Computed values

[DFT (LDA)] Al₉NbTa₂ [#12], neutral N in an interstitial position (Nᵢ), 36-atom cell, μ_i = μ_i(pure element): formation energy E_f = 0.00 eV
[RPBE] SnGe4STe4 [Cm], neutral Te vacancy (site 4 of 4), 30-atom cell, from the pure elements: formation energy E_f = 2.34 eV
[PW91] Ge3Si3N8 [R-3m], neutral Ge-on-Si antisite (4-fold site), 28-atom cell, from the pure elements (remark: doubtful: it includes the strain energy of another functional's geometry): formation energy E_f = 2.11 eV
[DFT-PBE] InSc₂YN₄ [#119], neutral In vacancy (V_In), 32-atom cell, μ_i = μ_i(pure element): formation energy E_f = 3.98 eV
[PET-MAD-S 1.6 (machine-learned potential)] Bi₃GaSc₂ [#187], neutral Bi vacancy (V_Bi) (6-fold site), 24-atom cell, μ_i = μ_i(pure element): formation energy E_f = 3.09 eV
[DFT-PBE] InF₃ [#167], neutral O in an interstitial position (Oᵢ), In-rich environment, 32 atoms per supercell: formation energy E_f = 2.36 eV
[DFT-PBE] ZnCd₂MgS₄ [#156], neutral S vacancy (V_S) (next to 3 Cd and 1 Zn), 32-atom cell, μ_i = μ_i(pure element) (remark: doubtful: it includes the strain energy of another functional's geometry): formation energy E_f = 2.45 eV
[DFT (r2SCAN)] ordered Ge₂.₅Si₀.₅N₄ [#82], neutral Cu in an interstitial position (Cuᵢ), 28-atom cell, μ_i = μ_i(pure element) (remark: doubtful: it includes the strain energy of another functional's geometry): formation energy E_f = 6.34 eV
[PET-OMat-S (machine-learned potential)] HgCdMg₂Te₄ [#6], neutral Mg vacancy (V_Mg) (site 2 of 2), 32-atom cell, μ_i = μ_i(pure element): formation energy E_f = 3.26 eV
[PET-OMat-S (machine-learned potential)] Al₂InYSc₂N₆ [#1], neutral In on the Sc site (In_Sc) (site 1 of 2), 36-atom cell, μ_i = μ_i(pure element): formation energy E_f = 3.63 eV
[revPBE] InAl2BP4 [P3m1], neutral Al vacancy (site 1 of 2), 32-atom cell, from the pure elements (remark: doubtful: it includes the strain energy of another functional's geometry): formation energy E_f = 3.47 eV
[DFT-PBE] NbHf₃O₈ [#25], neutral H in an interstitial position (Hᵢ), 24-atom cell, μ_i = μ_i(pure element): formation energy E_f = 0.52 eV
[DFT-PBE] Al4HfZrC5 [R3m], neutral Al vacancy (site 1 of 4), 33-atom cell, from the pure elements: formation energy E_f = 6.09 eV
[SevenNet-l3i5 (machine-learned potential)] GeBi₂Sb₂Te₇ [#164], neutral Te vacancy (V_Te) (next to 6 Bi), 36-atom cell, μ_i = μ_i(pure element) (remark: doubtful: it includes the strain energy of another functional's geometry): formation energy E_f = 1.12 eV
[vdW-DF-C09] TaMoS3Se [P3m1], neutral Mo-on-Se antisite, 24-atom cell, from the pure elements (remark: doubtful: it includes the strain energy of another functional's geometry): formation energy E_f = 4.12 eV
[DFT (r2SCAN)] MgTiCo6C2 [P4/mmm], neutral Ti-on-Mg antisite, 40-atom cell, from the pure elements (remark: doubtful: it includes the strain energy of another functional's geometry): formation energy E_f = -0.79 eV
[DFT (r2SCAN)] PbTiBa₂O₆ [#99], neutral Ti interstitial (Tiᵢ), 30-atom cell, μ_i = μ_i(pure element): formation energy E_f = -1.73 eV
[BLYP+D3] spinel Mg₂GeO₄, neutral Ge vacancy (V_Ge), 28-atom cell, μ_i = μ_i(pure element) (remark: doubtful: it includes the strain energy of another functional's geometry): formation energy E_f = 12.16 eV
[MACE-MPA-0 (machine-learned potential)] Mn₃Ta₃Sb₂ [#25], neutral Ta on the Sb site (Ta_Sb) (site 1 of 2), 32-atom cell, μ_i = μ_i(pure element): formation energy E_f = 0.14 eV
[DFT (LDA)] Ti₃SrBa₂O₉ [#99], neutral Ba vacancy (V_Ba) (site 2 of 2), 30-atom cell, μ_i = μ_i(pure element) (remark: doubtful: it includes the strain energy of another functional's geometry): formation energy E_f = 9.49 eV
[SevenNet-l3i5 (machine-learned potential)] MgZnO2 [P3m1], neutral Zn vacancy (site 2 of 2), 32-atom cell, from the pure elements: formation energy E_f = 5.54 eV
[SevenNet-l3i5 (machine-learned potential)] Pb2AlNbO6 [P4/mmm], neutral Pb vacancy, 30-atom cell, from the pure elements: formation energy E_f = 3.61 eV
[DFT-PBE] NiCoGe₂ [#31], neutral Co vacancy (V_Co), 32-atom cell, μ_i = μ_i(pure element): formation energy E_f = 1.02 eV
[MS2] Ti₅CN₄ [#12], neutral Ti vacancy (V_Ti) (next to 6 N), 30-atom cell, μ_i = μ_i(pure element) (remark: doubtful: it includes the strain energy of another functional's geometry): formation energy E_f = 3.49 eV
[DFT (LDA)] MoSSe [Pnma], neutral Se-on-S antisite, 24-atom cell, from the pure elements (remark: doubtful: it includes the strain energy of another functional's geometry): formation energy E_f = 0.50 eV
[SCAN] rock-salt MgO, neutral O vacancy (V_O), O-rich environment, 32 atoms per supercell (remark: doubtful: it includes the strain energy of another functional's geometry): formation energy E_f = 7.56 eV
[DFT-PBEsol] ordered Ge₀.₇₅Si₀.₂₅O₂ [#5], neutral O vacancy (V_O) (site 1 of 4), 24-atom cell, μ_i = μ_i(pure element) (remark: doubtful: it includes the strain energy of another functional's geometry): formation energy E_f = 3.15 eV
[PET-OMat-S (machine-learned potential)] CdHgTe2 [R3m], neutral Hg vacancy, 28-atom cell, from the pure elements: formation energy E_f = 1.59 eV
[DFT-PBE] Fe₇MnN₂ [#123], neutral Mn vacancy (V_Mn), 40-atom cell, μ_i = μ_i(pure element): formation energy E_f = 1.33 eV
[rev-vdW-DF2] W₃NbSe₈ [#25], neutral Se vacancy (V_Se) (site 4 of 4), 24-atom cell, μ_i = μ_i(pure element): formation energy E_f = 2.82 eV
[LAK] rutile MoO₂, neutral O vacancy (V_O), O-rich environment, 24 atoms per supercell (remark: doubtful: it includes the strain energy of another functional's geometry): formation energy E_f = 6.54 eV
[SevenNet-l3i5 (machine-learned potential)] CaSO4 [F-43m], neutral S vacancy, 24-atom cell, from the pure elements: formation energy E_f = 14.08 eV